Computed values

NaLiSiF6 (P312) was studied in DFT (r2SCAN), where its rms displacement at 298 K (F, c) equals 0.124 Å and its rms displacement at 298 K (F, perpendicular to c) equals 0.116 Å.
Within r2SCAN+SOC, conduction electrons in stannite-type InZn2CuS4 is found to have a highest power factor over relaxation time (300 K) of 1.6 ×10¹⁰ W/(m K² s), a highest power factor over relaxation time (600 K) of 4.4 ×10¹⁰ W/(m K² s) and a highest power factor over relaxation time (900 K) of 7.8 ×10¹⁰ W/(m K² s).
Within r2SCAN+SOC, conduction electrons in cubic double perovskite BiBaO3 (remark: The undoped crystal's own electrons and holes change the coefficient by 10 μV/K or more up to 10²⁰ per cm³ at 300 K, up to 10²⁰ at 600 K and up to 10²⁰ at 900 K, and the second set's often at heavier doping and lower temperature too. Those values, of which some even have their sign reversed, hang on the overlap, and on giving electrons and holes the same relaxation time. r2SCAN can close a real gap. HSE06 gives these bands a gap of 0.26 eV) is found to have a highest power factor over relaxation time (300 K) of 5.4 ×10¹⁰ W/(m K² s), a highest power factor over relaxation time (600 K) of 16 ×10¹⁰ W/(m K² s) and a highest power factor over relaxation time (900 K) of 28 ×10¹⁰ W/(m K² s).
Within r2SCAN and r2SCAN+rVV10, Au2BaGeS4 (No. 23) is found to have a highest polar longitudinal frequency of 388 cm-1.
The Pd 3d5/2 core level of PdSn (Pnma) was studied in hybrid DFT (HSE06), where its binding energy from the Fermi level equals 334.62 eV.
Within DFT (r2SCAN), Y2CoGa8 (P4/mmm) is found to have a vibrational free energy (50 K) of 27 meV/atom, a vibrational free energy (100 K) of 22 meV/atom, a vibrational free energy (200 K) of 1 meV/atom, a vibrational free energy (298 K) of -32 meV/atom, a vibrational free energy (600 K) of -175 meV/atom and a vibrational free energy (1000 K) of -424 meV/atom.
Within DFT (r2SCAN), ZrF4 (No. 2) (T/K = 300) is found to have a lattice thermal conductivity (a) of 3.3 W/(m K), a lattice thermal conductivity (b) of 3.4 W/(m K) and a lattice thermal conductivity (c) of 2.6 W/(m K).
Ni4HfP2 (No. 136) was studied in DFT (r2SCAN), where its highest mode slope equals 2.9 cm-1/GPa, its highest mode Gruneisen parameter equals 1.59, its least Gruneisen parameter of modes from 50 cm-1 equals 1.59 and its bulk modulus equals 215 GPa.